Simulation summary

compound  space group  system  method  electron affinity χ [eV]
triclinic CuCd2P2O8  P-1  (001)-oriented surface, film thickness 19.5 Å  r²SCAN+D3(BJ)-ATM  4.8
orthorhombic sodium copper trifluoride  Pnma  (100)-oriented surface, film thickness 5.6 Å  DFT-r2SCAN  5.4
monoclinic HgPb2O2Cl2  C2/m  (110)-oriented surface, film thickness 11.0 Å  DFT-r2SCAN  3.5
half-Heusler PbPtHf  -  (110)-oriented surface, film thickness 4.5 Å  HISS  3.7